Calculated properties

Pt2CuZn in Fm-3m, #225
functional: DFT-r2SCAN
colour CIELAB (L*): 81
colour CIELAB (a*): -2
colour CIELAB (b*): 5
colour CIELAB (C*): 5

TiZn16 in Cmcm, #63
functional: DFT-r2SCAN
colour CIELAB (L*): 86
colour CIELAB (a*): 1
colour CIELAB (b*): -2
colour CIELAB (C*): 2